First-principles data

Zn2AcPN4 (I-42m), point defect Vac_P⁰, 32 atoms per supercell, pure elements as reference; r²SCAN+D4; formation enthalpy 12.10 eV
Sn2ZrSc3N2 (P3m1), point defect Vac_Sn⁰ (next to 3 Sc, 6 Sn and 3 Zr), 32 atoms per supercell, pure elements as reference; r2SCAN; formation enthalpy 2.18 eV
Ti4BTe2 (I4/m), point defect Vac_Te⁰, 28 atoms per supercell, pure elements as reference; PET-OMAD-S (machine-learned potential); formation enthalpy 3.48 eV
InGa7TeSe7 (P1), neutral Ga vacancy (site 3 of 7), 32-atom cell, from the pure elements; GAM (remark: doubtful: it includes the strain energy of another functional's geometry); formation enthalpy 1.89 eV
La3MgBa3Se8 (R-3m), point defect Mg_Se⁰ (5-fold site), 30 atoms per supercell, pure elements as reference; r2SCAN; formation enthalpy 5.91 eV
SnGe13 (Imm2), point defect Sn_Ge⁰ (site 6 of 7), Ge-rich environment, 28 atoms per supercell; PBEsol; formation enthalpy 0.00 eV
Mo4S7Te (Cm), neutral Te-on-S antisite (site 5 of 7), 24-atom cell, from the pure elements; SevenNet-0+D3(BJ) (machine-learned potential); formation enthalpy 1.20 eV
Sn7Ge9 (Cm), point defect Vac_Sn⁰ (site 4 of 7), Sn-rich environment, 48 atoms per supercell; LDA (remark: doubtful: it includes the strain energy of another functional's geometry); formation enthalpy 2.83 eV
Bi2YbO4I (P4/mmm), point defect Vac_Yb⁰, 32 atoms per supercell, pure elements as reference; r2SCAN; formation enthalpy 12.13 eV
NiMg5 (P-62m), point defect Vac_Mg⁰ (next to 9 Mg and 3 Ni), Ni-rich environment, 36 atoms per supercell; r2SCAN; formation enthalpy 1.19 eV
Ba3InSe4Cl (I4/mcm), neutral Cl vacancy, 36-atom cell, from the pure elements; PBEsol+D3 (remark: doubtful: it includes the strain energy of another functional's geometry); formation enthalpy 4.61 eV
Zr3Nb3C2N4 (P4mm), neutral Nb vacancy (site 2 of 3), 48-atom cell, from the pure elements; HSE06 (remark: doubtful: it includes the strain energy of another functional's geometry); formation enthalpy 3.74 eV
YScPd (P31m), neutral Pd vacancy (9-fold site), 27-atom cell, from the pure elements; MACE-MPA-0 (machine-learned potential); formation enthalpy 2.96 eV
Fe2Co2PtNi3 (Pmm2), neutral Fe vacancy (next to 6 Co and 6 Ni), 32-atom cell, from the pure elements; optPBE-vdW (remark: doubtful: it includes the strain energy of another functional's geometry); formation enthalpy 2.00 eV
RhIrSr6 (Amm2), point defect Vac_Sr⁰ (site 3 of 4), 24 atoms per supercell, pure elements as reference; r2SCAN; formation enthalpy 1.30 eV
Ag4Cu3 (R-3m), neutral N interstitial, 28-atom cell, Cu-rich; LDA (remark: doubtful: it includes the strain energy of another functional's geometry); formation enthalpy -0.10 eV
Zr2Hf2N3 (P-1), point defect Vac_Zr⁰, 28 atoms per supercell, pure elements as reference; HSE06 (remark: doubtful: it includes the strain energy of another functional's geometry); formation enthalpy 3.14 eV
Zn5MgSSe5 (Pm), point defect Vac_Se⁰ (site 2 of 5), 24 atoms per supercell, pure elements as reference; LDA (remark: doubtful: it includes the strain energy of another functional's geometry); formation enthalpy 4.10 eV
Zn6ScY (P4/mmm), point defect Vac_Zn⁰ (next to 2 Sc, 4 Y and 8 Zn), 32 atoms per supercell, pure elements as reference; PBEsol; formation enthalpy 1.86 eV
SnGe7Se7Te (Pmm2), point defect Sn_Ge⁰ (site 4 of 5), 32 atoms per supercell, pure elements as reference; r2SCAN; formation enthalpy -0.21 eV
SnZn3Sr2Ge4 (P-4m2), point defect Ge_Zn⁰ (5-fold site), 30 atoms per supercell, pure elements as reference; LDA (remark: doubtful: it includes the strain energy of another functional's geometry); formation enthalpy 0.47 eV
Ni3Pt3Fe2 (Pmmm), point defect Vac_Ni⁰ (site 3 of 3), 32 atoms per supercell, pure elements as reference; optPBE-vdW (remark: doubtful: it includes the strain energy of another functional's geometry); formation enthalpy 1.17 eV
ZnO (P3m1), point defect H_i⁰, O-rich environment, 30 atoms per supercell; WC (remark: doubtful: it includes the strain energy of another functional's geometry); formation enthalpy 1.30 eV
SnGeSi6 (P3m1), neutral Ge vacancy, 32-atom cell, from the pure elements; r2SCAN; formation enthalpy 3.49 eV